Calculated properties

r2SCAN+rVV10 run on a-Si3N4 with 4.3 NH2/nm² and 4.3 NH/nm², full inhibitor layer of iodoethane (bound by EtI + H* → C2H5* + HI), 1.16 nm² supercell, coverage of 5.2 molecules/nm² (remark: one patch of a glass that a learned potential made; the full layer is unfavourable at 200 °C and 100 Pa; the slab has a lower form; this layer may not form) finished: highest occupied level of the slab (relative to vacuum) = -4.63 eV, lowest unoccupied level of the slab (relative to vacuum) = -0.58 eV